Simulation summary

We ran PBEsol on a neutral missing Ge atom (next to 3 Co, 2 Ge and 6 Pd) in PdCoGe (P-62m) (27 atoms per supercell) (remark: not the ground state; doubtful) and found that its net spin moment of the cell is 9.309 μB.
We ran HSE06 on a neutral V-on-W antisite in W2VSnS8 (Imm2) (24-atom cell) and found that its net spin moment of the cell is 3.272 μB and its largest spin moment on one atom is 1.444 μB.
We ran r2SCAN+rVV10 on substitutional P on the S site (5-fold site) in CsLiMgS2 (C2/m) (1 in every 12 substituted) and found that its net spin moment of the cell is 1 μB and its largest spin moment on one atom is 0.502 μB.
When a neutral missing Pb atom in RbPbAs (P6_3mc) (24 atoms per supercell) is calculated with LDA (remark: doubtful), the net spin moment of the cell is 0.446 μB and the largest spin moment on one atom is 0.070 μB.
We ran AM05 on a neutral H interstitial in BaIrPdO6 (P312) (27-atom cell) (remark: doubtful: the moment doesn't fit the electron count, so bands are partly filled on this k-mesh) and found that its net spin moment of the cell is 7.572 μB and its largest spin moment on one atom is 1.239 μB.
When a neutral missing Sr atom in SrS2 (strontium disulfide) (C2/c) (24 atoms per supercell) is calculated with r2SCAN+D3(BJ)-ATM (remark: doubtful: the moment doesn't fit the electron count, so bands are partly filled on this k-mesh), the net spin moment of the cell is 1.696 μB and the largest spin moment on one atom is 0.114 μB.
When Ir substituting for Pb in beta-PbO (Pbcm) (1 in 16) is calculated with r2SCAN+rVV10, the net spin moment of the cell is 1 μB and the largest spin moment on one atom is 0.544 μB.
When substitutional Y on the Zr site in ZrS3 (zirconium trisulphide) (P2_1/m) (1 in every 8 substituted) is calculated with r2SCAN+D3(BJ), the net spin moment of the cell is 0.997 μB and the largest spin moment on one atom is 0.079 μB.